[r2SCAN] CsBa6Zr7O21 [P2/m] (remark: the magnetic order is undecided): magnetic moment = 0.03 μB/atom
[r2SCAN0] Y2MgSiO6 [P2_1/c]: magnetic moment = 0.00 μB/atom
[r2SCAN] Cu2CdSiS4 [I-42m]: magnetic moment = 0.00 μB/atom
[r2SCAN+U+rVV10] K3Co5O10 [C2221]: magnetic moment = 0.00 μB/atom
[r2SCAN+rVV10] CsScPt3 [P-3m1]: magnetic moment = 0.00 μB/atom
[r2SCAN+rVV10] Ag2Mg3Te4 [P-43m]: magnetic moment = 0.00 μB/atom
[r2SCAN] Ca6SiO8 [Fm-3m]: magnetic moment = 0.00 μB/atom
[r2SCAN] PdIn3 [Pnma]: magnetic moment = 0.00 μB/atom
[r2SCAN+rVV10] Tb6PtBr10 [P-1] (remark: 4f moments left out): magnetic moment = 0.00 μB/atom
[r2SCAN] LuAlO3 [Ia-3]: magnetic moment = 0.00 μB/atom
[r2SCAN+U] GdAg7Mn7InF48 [P1] (remark: the magnetic order is undecided): magnetic moment = 0.33 μB/atom
[r2SCAN] NaCo8Al6Sb2 [P4/mmm]: magnetic moment = 0.00 μB/atom
[r2SCAN] Li2Sr4(O2)5 [P2_1/c]: magnetic moment = 0.00 μB/atom
[r2SCANh] Mg2ZnAs2 [P4_2mc]: magnetic moment = 0.00 μB/atom
[r2SCAN] RhIn2 [Fddd]: magnetic moment = 0.00 μB/atom
[r2SCAN] NaSr2YMg8N8 [C2/m]: magnetic moment = 0.00 μB/atom